Calculated properties

Ga replacing As near the interface between a HfO2 overlayer and GaAs(110), 5.2 Å from interface 1 toward the GaAs bulk, top (110) GaAs/HfO2 boundary, bonds to 4 Ga by HSE06 (remark: one site in one model; this method missed its lab check) -> (0/-1) charge transition level above the VBM of amorphous HfO2 3.89 eV, trap depth below the conduction band of amorphous HfO2, 0/-1 transition 1.67 eV, defect transition level (-1/-2) above EV of GaAs 0.64 eV, depth of the (-1/-2) level below the GaAs conduction band minimum 0.61 eV, (-1/-2) charge transition level above the VBM of amorphous HfO2 4.06 eV, trap depth below the conduction band of amorphous HfO2, -1/-2 transition 1.49 eV
oxygen interstitial near the heterointerface of an amorphous HfO2 film on amorphous Al2O3, interface 2, 3.2 Å into a-HfO2, bonds to 1 Al + 1 Hf + 1 O (q = +2) and to 1 Al + 2 Hf (q = -2) by HSE06 (remark: one site in one model; this method missed its lab check) -> (+1/0) charge transition level above the VBM of amorphous HfO2 1.25 eV, trap depth below the conduction band of amorphous HfO2, +1/0 transition 4.31 eV, (+1/0) charge transition level above the VBM of amorphous Al2O3 0.99 eV, trap depth below the conduction band of amorphous Al2O3, +1/0 transition 4.45 eV